Calculated properties

## dehydrated a-SiO$_2$ surface carrying free OH groups (1.4 per nm²) alongside strained, exposed Si atoms, P atom (bonded to 3 H, and to Si of the surface) of intact adsorbed PH3, at a coverage of 0.69/nm²
r2SCAN ΔSCF on r2SCAN+rVV10 geometries results
remark: its lab check passed, but had no case like this; one small patch, and a learned potential made the glass; the surface is metastable, as it has a lower form
P 2p3/2 BE (vs. E$_{vac}$ of the adsorbate-free surface, one-point calibration to experiment): 138.56 eV

## bare Ir(111), P atom (in PH2; bonded to 2 H, and to 2 Ir of the surface) of reacted PH3 (split into PH2 (on Ir) and H (on Ir)), coverage 0.98 per nm²
RPBE ΔSCF on r2SCAN+rVV10 geometries results
remark: its lab check passed, but had no case like this; other products may be lower
binding energy of the P 2p3/2 photoemission line (zero at the Fermi level, calibrated using one measured line): 129.96 eV

## clean (110)-oriented InP surface, surface P atom (bonded to 3 In, and to Hf of the adsorbate; 0.3 Å below the adsorbate-free surface's top heavy atom) beside the adsorbed product of the step Hf(NMe2)4 → Hf(NMe2)3* + NMe2*, at a coverage of 0.68/nm²
PBEsol ΔSCF on r2SCAN+rVV10 geometries results
remark: its lab check passed, but had no case like this; the product may have lower forms
P 2p3/2 BE (vs. E$_{vac}$ of the adsorbate-free surface, one-point calibration to experiment): 133.51 eV
phosphorus 2p3/2 core-electron binding energy shift (ΔCEBE) from the same level in the substrate: 0.01 eV

## amorphous HfO2 with 6.7 OH per nm², P atom (bonded to 3 H, and to Hf of the surface) of intact adsorbed PH3, coverage 0.84 per nm²
HSE06 ΔSCF on r2SCAN+rVV10 geometries results
remark: its lab check passed, but had no case like this; one small patch, and a learned potential made the glass
P 2p3/2 BE (vs. E$_{vac}$ of the adsorbate-free surface, one-point calibration to experiment): 136.07 eV

## pristine ruthenium (0001) substrate, P atom (bonded to 3 Ru of the surface) of reacted PH3 (split into P (on Ru) and 3 × H (on Ru)), at a coverage of 0.99/nm²
r2SCAN ΔSCF on r2SCAN+rVV10 geometries results
remark: its lab check passed, but had no case like this; other products may be lower
binding energy of the P 2p3/2 photoemission line (zero at the Fermi level, calibrated using one measured line): 128.18 eV